DFT results

| Formula | System | Functional | Remark | Result |
|---|---|---|---|---|
| amorphous phase of In-Ga-Zn-O with 1:3:2 cation stoichiometry | O atom (neighbours Zn at 1.92 Å (which has 4 O), Zn at 1.93 Å (4 O), In at 2.05 Å (6 O)), non-defective cell, melt-quench realization 6, spectrum broadened by 1 eV, photon energies calibrated using the experimental ZnO peak | r2SCAN with half a core hole | not checked against measurements; a learned potential made the glass | O K-edge XAS peak cross-section (1st of 4 peaks) 0.95 Mb; O K-edge XANES peak height (absolute cross section, 2nd of 4 peaks) 1.06 Mb; oxygen K-edge X-ray absorption cross section at peak 3 of 4 0.85 Mb; σ_abs at the 4th of 4 O K-edge maxima 0.84 Mb |
| amorphous phase of In-Ga-Zn-O with 1:4:1 cation stoichiometry | O atom (of a hydroxyl; neighbours Ga at 1.91 Å (which has 4 O), Zn at 2.19 Å (4 O), In at 2.37 Å (6 O); H at 0.989 Å; 0.99 Å from the defect) at interstitial H (charge +1; as a hydroxyl; nearest metals Ga at 2.3 Å, Zn at 2.3 Å, Ga at 2.4 Å, Ga at 2.5 Å and In at 2.8 Å), broadened by 1 eV, energy scale aligned to the experimental peak of ZnO | r2SCAN with a full core hole | not checked against measurements; a learned potential made the glass | O K-edge XAS peak cross-section (1st of 3 peaks) 1.16 Mb; O K-edge XANES peak height (absolute cross section, 2nd of 3 peaks) 1.27 Mb; oxygen K-edge X-ray absorption cross section at peak 3 of 3 1.34 Mb |
| amorphous In-Ga oxide (In:Ga = 2:1) | O atom (of a hydroxyl; neighbours In at 2.12 Å (which has 6 O), In at 2.17 Å (6 O), In at 2.34 Å (6 O); H at 0.998 Å; 1.0 Å from the defect) at interstitial H (charge +1; as a hydroxyl; nearest metals In at 2.4 Å, In at 2.4 Å, In at 2.7 Å, Ga at 2.7 Å and Ga at 2.9 Å), 1 eV broadening, energy scale calibrated to ZnO's measured peak | LAK with a full core hole on r2SCAN geometries | not checked against measurements; a learned potential made the glass | O K-edge XAS peak cross-section (1st of 4 peaks) 0.76 Mb; O K-edge XANES peak height (absolute cross section, 2nd of 4 peaks) 1.16 Mb; oxygen K-edge X-ray absorption cross section at peak 3 of 4 1.12 Mb; σ_abs at the 4th of 4 O K-edge maxima 0.42 Mb |
| amorphous phase of In-Ga-Zn-O with 3:1:1 cation stoichiometry | O atom (neighbours Ga at 1.85 Å (which has 4 O), Ga at 1.87 Å (4 O), In at 2.12 Å (5 O); 2.42 Å from the defect) at an O vacancy (charge +2; the missing O was bonded to 2 In and 1 Ga; nearest metals Ga at 2.1 Å, In at 2.2 Å, In at 2.3 Å, In at 3.2 Å and Zn at 3.3 Å), broadened by 1 eV, energy scale aligned to the experimental peak of ZnO | r2SCAN with a full core hole | not checked against measurements; a learned potential made the glass; includes a lasting rearrangement of the glass | peak photoabsorption cross section in the single-peaked O K-edge spectrum 1.12 Mb |
| amorphous In-Ga-O with In:Ga = 1:5 | O atom (neighbours Ga at 1.86 Å (which has 4 O), Ga at 1.87 Å (4 O), Ga at 1.89 Å (4 O)), non-defective cell, melt-quench realization 5, spectrum broadened by 1 eV, photon energies calibrated using the experimental ZnO peak | r2SCAN with half a core hole | not checked against measurements; a learned potential made the glass | O K-edge XAS peak cross-section (1st of 4 peaks) 1.09 Mb; O K-edge XANES peak height (absolute cross section, 2nd of 4 peaks) 1.08 Mb; oxygen K-edge X-ray absorption cross section at peak 3 of 4 1.02 Mb; σ_abs at the 4th of 4 O K-edge maxima 0.50 Mb |
| amorphous phase of In-Ga-Zn-O with 3:2:1 cation stoichiometry | O atom (neighbours Ga at 1.88 Å (which has 4 O), In at 2.22 Å (6 O), In at 2.23 Å (6 O), In at 2.35 Å (6 O)), non-defective cell, melt-quench realization 1, spectrum broadened by 1 eV, photon energies calibrated using the experimental ZnO peak | r2SCAN with half a core hole | not checked against measurements; a learned potential made the glass | O K-edge XAS peak cross-section (1st of 2 peaks) 1.25 Mb; O K-edge XANES peak height (absolute cross section, 2nd of 2 peaks) 0.93 Mb |
| amorphous phase of In-Ga-Zn-O with 1:2:1 cation stoichiometry | O atom (neighbours Ga at 1.94 Å (which has 5 O), Ga at 1.98 Å (5 O), Zn at 1.99 Å (4 O), Zn at 2.48 Å (4 O); 2.53 Å from the defect) at an O vacancy (charge 0; the missing O was bonded to 1 In and 2 Zn; nearest metals Zn at 1.6 Å, In at 1.6 Å, Zn at 1.9 Å, Ga at 3.4 Å and Ga at 3.6 Å), broadened by 1 eV, energy scale aligned to the experimental peak of ZnO | r2SCAN with a full core hole | not checked against measurements; a learned potential made the glass | O K-edge XAS peak cross-section (1st of 4 peaks) 1.04 Mb; O K-edge XANES peak height (absolute cross section, 2nd of 4 peaks) 1.09 Mb; oxygen K-edge X-ray absorption cross section at peak 3 of 4 0.55 Mb; σ_abs at the 4th of 4 O K-edge maxima 0.50 Mb |
| a-Ga2O3 | O atom (neighbours Ga at 1.89 Å (which has 4 O), Ga at 1.93 Å (4 O), Ga at 1.98 Å (4 O); 2.02 Å from the defect) at an O vacancy (charge +2; the missing O was bonded to 3 Ga; nearest metals Ga at 2.3 Å, Ga at 2.3 Å, Ga at 2.5 Å, Ga at 3.1 Å and Ga at 3.1 Å), broadened by 1 eV, energy scale aligned to the experimental peak of ZnO | LAK with a full core hole on r2SCAN geometries | not checked against measurements; a learned potential made the glass | O K-edge XAS peak cross-section (1st of 3 peaks) 1.40 Mb; O K-edge XANES peak height (absolute cross section, 2nd of 3 peaks) 0.97 Mb; oxygen K-edge X-ray absorption cross section at peak 3 of 3 0.39 Mb |
| amorphous phase of In-Ga-Zn-O with 2:1:3 cation stoichiometry | O atom (neighbours Zn at 2.02 Å (which has 5 O), In at 2.10 Å (5 O), In at 2.23 Å (6 O)), non-defective cell, melt-quench realization 4, spectrum broadened by 1 eV, photon energies calibrated using the experimental ZnO peak | LAK with a full core hole on r2SCAN geometries | not checked against measurements; a learned potential made the glass | O K-edge XAS peak cross-section (1st of 3 peaks) 0.90 Mb; O K-edge XANES peak height (absolute cross section, 2nd of 3 peaks) 0.75 Mb; oxygen K-edge X-ray absorption cross section at peak 3 of 3 0.68 Mb |
| amorphous In-Zn oxide (In:Zn = 1:2) | O atom (neighbours Zn at 1.92 Å (which has 4 O), Zn at 1.99 Å (4 O), Zn at 2.06 Å (4 O), In at 2.28 Å (6 O)), defect-free, quenched sample 5, 1 eV broadening, energy scale calibrated to ZnO's measured peak | LAK with a full core hole on r2SCAN geometries | not checked against measurements; a learned potential made the glass | O K-edge XAS peak cross-section (1st of 3 peaks) 1.07 Mb; O K-edge XANES peak height (absolute cross section, 2nd of 3 peaks) 0.72 Mb; oxygen K-edge X-ray absorption cross section at peak 3 of 3 0.42 Mb |
| low-density non-crystalline InGaZnO4 (mass density 4.75 g/cm³) | O atom (neighbours Ga at 1.81 Å (which has 4 O), In at 2.12 Å (6 O), In at 2.15 Å (6 O); 1.58 Å from the defect) at an O vacancy (charge +2; the missing O was bonded to 3 In and 1 Ga; nearest metals In at 2.0 Å, Ga at 2.2 Å, In at 2.4 Å, In at 2.8 Å and Zn at 3.5 Å), broadened by 1 eV, energy scale aligned to the experimental peak of ZnO | LAK with a full core hole on r2SCAN geometries | not checked against measurements; a learned potential made the glass | O K-edge XAS peak cross-section (1st of 3 peaks) 0.94 Mb; O K-edge XANES peak height (absolute cross section, 2nd of 3 peaks) 0.65 Mb; oxygen K-edge X-ray absorption cross section at peak 3 of 3 0.50 Mb |
| a-In2O3 | O atom (neighbours In at 2.11 Å (which has 5 O), In at 2.19 Å (6 O), In at 2.31 Å (6 O), In at 2.34 Å (6 O), In at 2.62 Å (6 O); 2.44 Å from the defect) at an O vacancy (charge +2; the missing O was bonded to 3 In; nearest metals In at 2.2 Å, In at 2.3 Å, In at 2.4 Å, In at 3.1 Å and In at 3.2 Å), broadened by 1 eV, energy scale aligned to the experimental peak of ZnO | r2SCAN with a full core hole | not checked against measurements; a learned potential made the glass | O K-edge XAS peak cross-section (1st of 2 peaks) 1.15 Mb; O K-edge XANES peak height (absolute cross section, 2nd of 2 peaks) 0.89 Mb |
| amorphous In-Ga-O with In:Ga = 1:2 | O atom (neighbours Ga at 1.82 Å (which has 4 O), In at 2.13 Å (5 O), In at 2.15 Å (6 O)), non-defective cell, melt-quench realization 2, spectrum broadened by 1 eV, photon energies calibrated using the experimental ZnO peak | LAK with a full core hole on r2SCAN geometries | not checked against measurements; a learned potential made the glass | O K-edge XAS peak cross-section (1st of 2 peaks) 1.25 Mb; O K-edge XANES peak height (absolute cross section, 2nd of 2 peaks) 0.83 Mb |
| amorphous Ga-Zn-O with Ga:Zn = 2:1 | O atom (of a hydroxyl; neighbours Ga at 1.94 Å (which has 5 O), Ga at 2.01 Å (5 O); H at 0.983 Å; 0.98 Å from the defect) at interstitial H (charge +1; as a hydroxyl; nearest metals Ga at 2.4 Å, Ga at 2.5 Å, Zn at 2.8 Å, Zn at 2.9 Å and Zn at 3.3 Å), broadened by 1 eV, energy scale aligned to the experimental peak of ZnO | LAK with a full core hole on r2SCAN geometries | not checked against measurements; a learned potential made the glass; includes a lasting rearrangement of the glass | O K-edge XAS peak cross-section (1st of 2 peaks) 1.43 Mb; O K-edge XANES peak height (absolute cross section, 2nd of 2 peaks) 0.45 Mb |
| amorphous In-Zn-O with In:Zn = 2:1 | O atom (neighbours Zn at 1.89 Å (which has 4 O), In at 2.11 Å (6 O), In at 2.18 Å (6 O), In at 2.27 Å (6 O)), non-defective cell, melt-quench realization 7, spectrum broadened by 1 eV, photon energies calibrated using the experimental ZnO peak | r2SCAN with a full core hole | not checked against measurements; a learned potential made the glass | O K-edge XAS peak cross-section (1st of 3 peaks) 0.83 Mb; O K-edge XANES peak height (absolute cross section, 2nd of 3 peaks) 1.08 Mb; oxygen K-edge X-ray absorption cross section at peak 3 of 3 0.45 Mb |
| amorphous Ga-Zn-O with Ga:Zn = 1:2 | O atom (neighbours Zn at 1.91 Å (which has 4 O), Zn at 1.96 Å (5 O), Zn at 1.99 Å (5 O), Zn at 2.00 Å (5 O)), non-defective cell, melt-quench realization 3, spectrum broadened by 1 eV, photon energies calibrated using the experimental ZnO peak | r2SCAN with half a core hole | not checked against measurements; a learned potential made the glass | O K-edge XAS peak cross-section (1st of 3 peaks) 1.19 Mb; O K-edge XANES peak height (absolute cross section, 2nd of 3 peaks) 0.57 Mb; oxygen K-edge X-ray absorption cross section at peak 3 of 3 0.66 Mb |
| amorphous phase of In-Ga-Zn-O with 2:3:1 cation stoichiometry | O atom (of a hydroxyl; neighbours Ga at 1.88 Å (which has 5 O), In at 2.21 Å (6 O); H at 0.971 Å; 0.97 Å from the defect) at interstitial H (charge +1; as a hydroxyl; nearest metals Ga at 2.4 Å, In at 2.4 Å, Zn at 2.5 Å, Ga at 2.6 Å and Ga at 2.9 Å), broadened by 1 eV, energy scale aligned to the experimental peak of ZnO | r2SCAN with half a core hole | not checked against measurements; a learned potential made the glass | O K-edge XAS peak cross-section (1st of 3 peaks) 1.48 Mb; O K-edge XANES peak height (absolute cross section, 2nd of 3 peaks) 1.23 Mb; oxygen K-edge X-ray absorption cross section at peak 3 of 3 0.75 Mb |
| amorphous Ga-Zn-O with Ga:Zn = 1:1 | O atom (neighbours Zn at 1.82 Å (which has 3 O), Zn at 1.86 Å (4 O), Zn at 1.97 Å (4 O); 3.28 Å from the defect) at an O vacancy (charge 0; the missing O was bonded to 2 Ga and 2 Zn; nearest metals Ga at 1.4 Å, Ga at 1.6 Å, Zn at 2.3 Å, Zn at 2.8 Å and Zn at 2.9 Å), broadened by 1 eV, energy scale aligned to the experimental peak of ZnO | LAK with a full core hole on r2SCAN geometries | not checked against measurements; a learned potential made the glass | O K-edge XAS peak cross-section (1st of 2 peaks) 0.81 Mb; O K-edge XANES peak height (absolute cross section, 2nd of 2 peaks) 0.46 Mb |
| amorphous phase of In-Ga-Zn-O with 3:1:2 cation stoichiometry | O atom (neighbours Zn at 2.02 Å (which has 4 O), In at 2.10 Å (5 O), In at 2.17 Å (5 O), Zn at 2.39 Å (5 O)), non-defective cell, melt-quench realization 5, spectrum broadened by 1 eV, photon energies calibrated using the experimental ZnO peak | r2SCAN with a full core hole | not checked against measurements; a learned potential made the glass | O K-edge XAS peak cross-section (1st of 2 peaks) 0.74 Mb; O K-edge XANES peak height (absolute cross section, 2nd of 2 peaks) 0.83 Mb |
| amorphous In-Ga-O with In:Ga = 3:1 | O atom (neighbours Ga at 1.85 Å (which has 5 O), In at 2.05 Å (5 O), In at 2.12 Å (5 O); 2.39 Å from the defect) at an O vacancy (charge +2; the missing O was bonded to 3 In and 1 Ga; nearest metals In at 2.2 Å, Ga at 2.2 Å, In at 2.3 Å, In at 2.5 Å and In at 3.3 Å), broadened by 1 eV, energy scale aligned to the experimental peak of ZnO | r2SCAN with a full core hole | not checked against measurements; a learned potential made the glass; the structure isn't a minimum in HSE06 | O K-edge XAS peak cross-section (1st of 5 peaks) 0.87 Mb; O K-edge XANES peak height (absolute cross section, 2nd of 5 peaks) 0.68 Mb; oxygen K-edge X-ray absorption cross section at peak 3 of 5 0.60 Mb; σ_abs at the 4th of 5 O K-edge maxima 0.58 Mb; σ_abs at the 5th of 5 O K-edge maxima 0.56 Mb |
| amorphous In-Ga oxide (In:Ga = 1:1) | O atom (neighbours Ga at 1.88 Å (which has 4 O), In at 2.08 Å (5 O), In at 2.18 Å (5 O)), defect-free, quenched sample 6, 1 eV broadening, energy scale calibrated to ZnO's measured peak | LAK with a full core hole on r2SCAN geometries | not checked against measurements; a learned potential made the glass | O K-edge XAS peak cross-section (1st of 2 peaks) 1.42 Mb; O K-edge XANES peak height (absolute cross section, 2nd of 2 peaks) 0.79 Mb |
| amorphous phase of In-Ga-Zn-O with 10:1:1 cation stoichiometry | O atom (neighbours Zn at 2.05 Å (which has 4 O), In at 2.07 Å (5 O), In at 2.22 Å (6 O), In at 2.40 Å (6 O)), non-defective cell, melt-quench realization 6, spectrum broadened by 1 eV, photon energies calibrated using the experimental ZnO peak | r2SCAN with a full core hole | not checked against measurements; a learned potential made the glass | O K-edge XAS peak cross-section (1st of 2 peaks) 1.03 Mb; O K-edge XANES peak height (absolute cross section, 2nd of 2 peaks) 0.65 Mb |
| amorphous Ga-Zn-O with Ga:Zn = 5:1 | O atom (neighbours Ga at 1.81 Å (which has 4 O), Ga at 1.96 Å (5 O), Ga at 2.00 Å (5 O)), non-defective cell, melt-quench realization 6, spectrum broadened by 1 eV, photon energies calibrated using the experimental ZnO peak | LAK with a full core hole on r2SCAN geometries | not checked against measurements; a learned potential made the glass | O K-edge XAS peak cross-section (1st of 3 peaks) 1.28 Mb; O K-edge XANES peak height (absolute cross section, 2nd of 3 peaks) 0.72 Mb; oxygen K-edge X-ray absorption cross section at peak 3 of 3 0.45 Mb |
| amorphous In-Zn-O with In:Zn = 1:5 | O atom (of a hydroxyl; neighbours Zn at 1.98 Å (which has 4 O), Zn at 2.00 Å (4 O), Zn at 2.13 Å (4 O); H at 0.968 Å; 0.97 Å from the defect) at interstitial H (charge +1; as a hydroxyl; nearest metals Zn at 2.5 Å, Zn at 2.5 Å, Zn at 2.6 Å, Zn at 2.7 Å and Zn at 2.8 Å), broadened by 1 eV, energy scale aligned to the experimental peak of ZnO | LAK with a full core hole on r2SCAN geometries | not checked against measurements; a learned potential made the glass; includes a lasting rearrangement of the glass | O K-edge XAS peak cross-section (1st of 3 peaks) 1.28 Mb; O K-edge XANES peak height (absolute cross section, 2nd of 3 peaks) 0.95 Mb; oxygen K-edge X-ray absorption cross section at peak 3 of 3 0.51 Mb |